DFT results

compound, symmetry, case, theory, adsorption energy of CO in the random phase approximation [eV]
(001)-oriented tetragonal ZrP₂ surface, #129, sites: 2, "RPA, on RPBE's structures", -0.30
(001)-oriented tetragonal Mg₂Rh₂Al surface, #139, sites: 2, "RPA, on RPBE's structures", -0.13
(10-11)-oriented hexagonal TaN surface, #189, sites: 2, "RPA, on RPBE's structures", -1.30
(010)-oriented orthorhombic ScZrRu₄Al₄ surface, #65, sites: 2, "RPA, on RPBE's structures", -0.37